DFT results

| crystal | symmetry | system | method | result |
|---|---|---|---|---|
| GaAlPAs | Pmm2 | ε_biax = -2% in the (001) plane | GGA-PBEsol | cell parameter a 3.854 angstrom; b-axis lattice constant 3.856 angstrom; unit cell dimension c 5.665 angstrom; calculated density 3.996 g cm⁻³; nearest-neighbor distance averaged over all atoms 2.376 angstrom; minimum first-shell coordination distance d_min of As 2.420 angstrom |
| VCo6Ge (vanadium cobalt germanide) | P4/mmm | ε_biax = -0.5% in the (001) plane | GGA-PBEsol | cell parameter a 3.534 angstrom; unit cell dimension c 6.851 angstrom; calculated density 9.258 g cm⁻³; nearest-neighbor distance averaged over all atoms 2.454 angstrom; minimum first-shell coordination distance d_min of Co 2.447 angstrom; longest Co–neighbour distance in the first coordination sphere 2.499 angstrom |